Calculated properties

| Formula | Symmetry | System | Functional | Remark | Result |
|---|---|---|---|---|---|
| Pd5AgSe | P4/mmm | - | HSE06 | doubtful | density of states within about 0.2 eV of the Fermi energy 0.328 states/eV per atom |
| MoVB4 | Immm | - | optB88-vdW | - | density of states within about 0.2 eV of the Fermi energy 0.457 states/eV per atom |
| NiAl5 | C2/m | - | r2SCAN | - | density of states within about 0.2 eV of the Fermi energy 0.371 states/eV per atom; isotropic shear modulus μ (Hill approximation) 51.71 GPa; Hill Young's modulus E_H 134.8 GPa; ν_H 0.303; longitudinal sound velocity v_l (polycrystalline) 7.033 km s⁻¹; transverse acoustic velocity v_T in polycrystalline form 3.737 km s⁻¹ |
| NbMoAl6 | P4/mmm | - | LDA | - | density of states within about 0.2 eV of the Fermi energy 0.511 states/eV per atom |
| CoNiCuAl3 | P3m1 | biaxially strained by +0.8% in the (11-20) plane | r2SCAN | - | density of states within about 0.2 eV of the Fermi energy 0.393 states/eV per atom; intraband plasma frequency ω_p (isotropic average) 4.905 eV; ρ × λ (directional average) 12.48 10⁻¹⁶ Ω m²; E_strain 1.626 meV atom⁻¹; mean in-plane stress σ_∥ (positive = tensile) 2.638 GPa |
| LiZrSe2 | P-3m1 | [0001] axis strained uniaxially by -1.5% | r2SCAN+SOC | - | density of states within about 0.2 eV of the Fermi energy 0.410 states/eV per atom; Fermi velocity averaged over the Fermi surface 5.124 10⁵ m/s; E_strain 1.266 meV atom⁻¹; axial stress under uniaxial loading (tensile positive) -1.351 GPa |
| CaMn2Si2N | I4/mmm | - | MS2 | not the ground state | density of states within about 0.2 eV of the Fermi energy 0.651 states/eV per atom; spin polarisation near the Fermi level -28.76 %; largest on-site spin moment 2.348 Bohr magnetons |
| HfNbCr4 | F-43m | biaxially strained by +1.5% in the (110) plane | r2SCAN | - | density of states within about 0.2 eV of the Fermi energy 0.571 states/eV per atom; E_strain 6.487 meV atom⁻¹; mean in-plane stress σ_∥ (positive = tensile) 4.745 GPa |
| YZr2Al | P4/mmm | - | LDA | - | density of states within about 0.2 eV of the Fermi energy 0.845 states/eV per atom |
| SrPb2Bi | P4/mmm | biaxially strained by -0.8% in the (110) plane | HSE06 | - | density of states within about 0.2 eV of the Fermi energy 0.513 states/eV per atom; Fermi velocity averaged over the Fermi surface 6.608 10⁵ m/s; E_strain 0.913 meV atom⁻¹; mean in-plane stress σ_∥ (positive = tensile) -0.561 GPa |
| Lu3GeS2 | P-3m1 | - | r2SCAN+D3(BJ)-ATM+SOC | - | density of states within about 0.2 eV of the Fermi energy 0.256 states/eV per atom |
| Pd4GeSi | P4mm | fixed Ni4GeSi cell | vdW-DF3-opt2 | - | density of states within about 0.2 eV of the Fermi energy 0.126 states/eV per atom |